Calculated properties

Within strained cells' stresses (r²SCAN), rhombohedral Sc3GaS6 (R3) is found to have a longitudinal elastic modulus (AMSET input) of 129 GPa. orthorhombic ScInTe3 (Cmc21) was studied in strained cells' stresses (r²SCAN+rVV10), where its longitudinal elastic modulus (AMSET input) equals 46 GPa. Within strained cells' stresses (r²SCAN+D4), tetradymite-type Bi2Te2Se (R-3m) (temperature: 600, carriers: holes, doping: 19) is found to have a longitudinal elastic modulus (AMSET input) of 50 GPa. Within strained cells' stresses (r²SCAN+rVV10), tetragonal Mg2Cd3TeS4 (I-4m2) is found to have a longitudinal elastic modulus (AMSET input) of 78 GPa. Within strained cells' stresses (r²SCAN+rVV10), rhombohedral HgZn4S5 (R3m) is found to have a longitudinal elastic modulus (AMSET input) of 114 GPa. Within strained cells' stresses (r²SCAN+rVV10), triclinic NbSe2Cl2 (P-1) is found to have a longitudinal elastic modulus (AMSET input) of 53 GPa. trigonal Bi4In2S9 (P-3c1) was studied in strained cells' stresses (r²SCAN+rVV10), where its longitudinal elastic modulus (AMSET input) equals 101 GPa. CuGa2AsTe2 (I-4m2) was studied in strained cells' stresses (r²SCAN+rVV10), where its longitudinal elastic modulus (AMSET input) equals 106 GPa. Within strained cells' stresses (r²SCAN+rVV10), Cu2InAlSe4 (I-4) is found to have a longitudinal elastic modulus (AMSET input) of 104 GPa. Within strained cells' stresses (r²SCAN), orthorhombic BaMg2S3 (Immm) is found to have a longitudinal elastic modulus (AMSET input) of 103 GPa. rhombohedral ZrI2 (R3m) was studied in strained cells' stresses (r²SCAN+rVV10), where its longitudinal elastic modulus (AMSET input) equals 56 GPa. Within strained cells' stresses (r²SCAN), GaAlAsP (R3m) is found to have a longitudinal elastic modulus (AMSET input) of 147 GPa. Ga4SnSb2Te (I-42m) was studied in strained cells' stresses (r²SCAN+rVV10), where its longitudinal elastic modulus (AMSET input) equals 92 GPa. SrBiO3 (R3) was studied in strained cells' stresses (r²SCAN), where its longitudinal elastic modulus (AMSET input) equals 143 GPa. AgCuAl2S4 (I-4) (temperature: 600, bands: hse06, carriers: holes, doping: 19) was studied in strained cells' stresses (r²SCAN), where its longitudinal elastic modulus (AMSET input) equals 117 GPa. monoclinic Cd3Te2Se (Cc) was studied in strained cells' stresses (r²SCAN+rVV10), where its longitudinal elastic modulus (AMSET input) equals 65 GPa. Be2SnSiSb4 (I-4) was studied in strained cells' stresses (r²SCAN), where its longitudinal elastic modulus (AMSET input) equals 108 GPa. Within strained cells' stresses (r²SCAN), triclinic Sc4Ga4O11 (P1) is found to have a longitudinal elastic modulus (AMSET input) of 231 GPa. tetragonal MgBeGe2As4 (I-4) was studied in strained cells' stresses (r²SCAN), where its longitudinal elastic modulus (AMSET input) equals 120 GPa. Within strained cells' stresses (r²SCAN), trigonal MgZn4Se5 (P3m1) is found to have a longitudinal elastic modulus (AMSET input) of 95 GPa. monoclinic PbSc2Te4 (C2/m) was studied in strained cells' stresses (r²SCAN+rVV10), where its longitudinal elastic modulus (AMSET input) equals 67 GPa. Within strained cells' stresses (r²SCAN), tetragonal Cu2MgSiSe4 (I-42m) is found to have a longitudinal elastic modulus (AMSET input) of 102 GPa. Within strained cells' stresses (r²SCAN), monoclinic Mg2GaPN4 (Pc) (temperature: 600, bands: hse06, carriers: electrons, doping: 19) is found to have a longitudinal elastic modulus (AMSET input) of 302 GPa. cubic Mg3ZnS4 (P-43m) was studied in strained cells' stresses (r²SCAN), where its longitudinal elastic modulus (AMSET input) equals 97 GPa.